Calculated properties

WSi2 in I4/mmm, randomly placed interstitial N atoms, 12.2 per 100 lattice sites by GGA-PBEsol (remark: a cell changed shape, which a film might not allow) -> Fermi-level DOS per atom 0.22 states/(eV atom)
elemental tantalum (Ta) in Im-3m, #229, freestanding 0.23-nm-thick (110)-oriented thin film, thickness of 1 atomic plane by RPBE on rescaled r2SCAN geometries -> Fermi-level DOS per atom 1.84 states/(eV atom)
aluminium (Al) in Fm-3m, #225, H atoms randomly occupying interstitial sites, concentration of 12.0 per 100 host sites by LDA on PBEsol geometries -> Fermi-level DOS per atom 0.38 states/(eV atom)
titanium(III) nitride (TiN) in Fm-3m, #225, randomly distributed substitutional O on N sites, c = 5.8/100 per lattice site, or 12% relative to N sites only by LDA on PBEsol geometries -> Fermi-level DOS per atom 0.40 states/(eV atom)
molybdenum monophosphide (MoP) in P-6m2, #187, freestanding 0.48-nm-thick (0001)-oriented thin film, 3 atomic layers, symmetric P termination by RPBE on rescaled r2SCAN geometries (remark: a lower magnetic state may have been missed) -> Fermi-level DOS per atom 1.23 states/(eV atom)
ruthenium monoaluminide (RuAl) in Pm-3m, #221, freestanding 2.95-nm-thick (110)-oriented thin film, 14 atomic planes, ordered array of 7.9 F adatoms per nm² on the upper surface by PBEsol on rescaled r2SCAN geometries (remark: functionals differ widely on its moments) -> DOS at EF per conductor atom 0.808 states/(eV atom)
Ru2Al3 in I4/mmm, randomly placed Ru vacancies, 6.0 per 100 lattice sites, or 15% of the Ru sites by GGA-PBEsol -> Fermi-level DOS per atom 0.33 states/(eV atom)
TiAl in P4/mmm, free-standing 1.83 nm thick (001) film, indices of the four-atom cell, 9 atomic layers, both faces Al-terminated by PBEsol on rescaled r2SCAN geometries -> Fermi-level DOS per atom 0.939 states/(eV atom)
tantalum heminitride (Ta2N) in P-3m1, #164, randomly distributed substitutional Si on Ta sites, c = 6.1/100 per lattice site, or 9% relative to Ta sites only by r2SCAN on PBEsol geometries (remark: many defects may have changed form on relaxing; a cell changed shape, which a film might not allow) -> Fermi-level DOS per atom 0.39 states/(eV atom)
molybdenum (Mo) in Im-3m, #229, freestanding 0.91-nm-thick (111)-oriented thin film, number of atomic layers N = 10 by PBEsol + non-self-consistent spin-orbit coupling on rescaled r2SCAN geometries -> Fermi-level DOS per atom 0.794 states/(eV atom)
TaAs in I41md, free-standing 0.44 nm diameter [100] nanowire, 3 atoms per repeat, as TaAs2 by RPBE on rescaled r2SCAN geometries (remark: the relaxation wasn't fully converged) -> Fermi-level DOS per atom 0.710 states/(eV atom)
Al2Lu in Fd-3m, #227, randomly distributed substitutional Lu on Al sites, c = 5.9/100 per lattice site, or 9% relative to Al sites only by LDA on PBEsol geometries -> Fermi-level DOS per atom 0.58 states/(eV atom)
Ir in Fm-3m, free-standing 1.09 nm thick (110) film, 8 atomic layers by PBEsol + non-self-consistent spin-orbit coupling on rescaled r2SCAN geometries (remark: a lower magnetic state may have been missed; functionals differ widely on its moments) -> Fermi-level DOS per atom 1.25 states/(eV atom)
Rh in Fm-3m, randomly placed P atoms on Rh sites, 5.8 per 100 lattice sites by GGA-PBEsol -> Fermi-level DOS per atom 1.2 states/(eV atom)
iridium monosilicide (IrSi) in Pnma, #62, freestanding 0.55-nm-thick (100)-oriented thin film, 6-atomic-layer slab, Si-terminated on both sides, unrelaxed spacing of 1.00 Å to the subsurface Ir layer by r²SCAN -> Fermi-level DOS per atom 0.550 states/(eV atom)
TaC in Fm-3m, randomly placed O atoms on C sites, 12.0 per 100 lattice sites, or 24% of the C sites by GGA-PBEsol -> Fermi-level DOS per atom 0.33 states/(eV atom)
osmium (Os) in P63/mmc, #194, free-standing wire, 0.63 nm across and running along [2-1-10],, 6 atoms/cell by PBEsol on rescaled r2SCAN geometries -> Fermi-level DOS per atom 1.33 states/(eV atom)
copper dialuminide (CuAl2) in I4/mcm, #140, free-standing wire, 1.35 nm across and running along [110],, 84 atoms/cell, cell formula Al56Cu28 by r²SCAN -> Fermi-level DOS per atom 0.387 states/(eV atom)
Al3Ni in Pnma, #62, randomly distributed substitutional Ni on Al sites, c = 6.2/100 per lattice site, or 8% relative to Al sites only by LDA on PBEsol geometries (remark: the lattice partly rebuilt itself on relaxing; a cell changed shape, which a film might not allow) -> Fermi-level DOS per atom 0.35 states/(eV atom)
nickel monoaluminide (NiAl) in Pm-3m, #221, C atoms randomly occupying interstitial sites, concentration of 11.8 per 100 lattice sites, starting from the MLIP-selected site by GGA-PBEsol (remark: the interstitials may not be on their most stable site; many interstitials left their starting site; many defects may have changed form on relaxing; a cell changed shape, which a film might not allow) -> Fermi-level DOS per atom 0.38 states/(eV atom)
nickel monosilicide (NiSi) in Pnma, #62, randomly distributed substitutional Ge on Si sites, c = 6.2/100 per lattice site, or 12% relative to Si sites only by r2SCAN on PBEsol geometries -> Fermi-level DOS per atom 0.26 states/(eV atom)
niobium monoarsenide (NbAs) in I41md, #109, freestanding 0.52-nm-thick (100)-oriented thin film, number of atomic layers N = 3 by r²SCAN (remark: magnetic here, unlike the bulk, perhaps spuriously) -> Fermi-level DOS per atom 0.565 states/(eV atom)
AlAu in P21/m, #11, randomly distributed Al vacancies, c = 6.0/100 per lattice site, or 12% relative to Al sites only by GGA-PBEsol (remark: the perfect host distorts too; a cell changed shape, which a film might not allow) -> Fermi-level DOS per atom 0.26 states/(eV atom)
hafnium(III) nitride (HfN) in Fm-3m, #225, randomly distributed Hf vacancies, c = 2.9/100 per lattice site, or 6% relative to Hf sites only by LDA on PBEsol geometries -> Fermi-level DOS per atom 0.28 states/(eV atom)
rhodium monosilicide (RhSi) in Pnma, #62, randomly distributed substitutional Rh on Si sites, c = 6.0/100 per lattice site, or 12% relative to Si sites only by GGA-PBEsol (remark: many defects may have changed form on relaxing; a cell changed shape, which a film might not allow) -> Fermi-level DOS per atom 0.45 states/(eV atom)
tantalum(III) nitride (TaN) in P-6m2, #187, randomly distributed substitutional O on N sites, c = 5.9/100 per lattice site, or 12% relative to N sites only by GGA-PBEsol -> Fermi-level DOS per atom 0.19 states/(eV atom)
Al3Li in Pm-3m, #221, atomic site-swapping disorder, long-range order parameter S = 0.00, with 1 fully ordered and 0 fully disordered by r2SCAN on PBEsol geometries -> Fermi-level DOS per atom 0.34 states/(eV atom), excess energy per atom over the defect-free crystal 0.043 eV/atom
Al3Ta with an amorphous structure, melt-quench model by LDA on PBEsol geometries (remark: a learned potential made the glass) -> DOS(EF) 0.46 states/(eV atom), energy above the I4/mmm crystal 0.283 eV/atom
metallic silver (Ag) in Fm-3m, #225, freestanding 0.62-nm-thick (100)-oriented thin film, number of atomic layers N = 3 by PBEsol + non-self-consistent spin-orbit coupling on rescaled r2SCAN geometries -> Fermi-level DOS per atom 0.312 states/(eV atom)
elemental ruthenium (Ru) in P63/mmc, #194, freestanding 0.64-nm-thick (0001)-oriented thin film, 3 atomic planes, ordered array of 7.9 O adatoms per nm² on the upper surface by r²SCAN -> DOS at EF per conductor atom 0.946 states/(eV atom)
wolfram (W) in Im-3m, #229, free-standing wire, 1.01 nm across and running along [100],, 16 atoms/cell by PBEsol on rescaled r2SCAN geometries -> Fermi-level DOS per atom 0.973 states/(eV atom)
titanium disilicide (TiSi2) in Fddd, #70, randomly distributed substitutional C on Si sites, c = 2.9/100 per lattice site, or 4% relative to Si sites only by LDA on PBEsol geometries -> Fermi-level DOS per atom 0.38 states/(eV atom)